DFT results

We ran DFT-r2SCAN on 10H-zinc monosulfide (remark: signs depend on the cell's orientation) and found that its piezoelectric constant d15 is -2.6 pC/N, its piezoelectric constant d31 is -0.8 pC/N and its piezoelectric constant d33 is 1.6 pC/N.
We ran DFT-r2SCAN on TiGaSbO6 [No. 102] (temp. 300 K) and found that its median mean free path Λ of thermal energy carriers is 50 nm, its median phonon group velocity (heat-carrying modes) is 4.1 km/s and its median heat-carrier lifetime is 12 ps.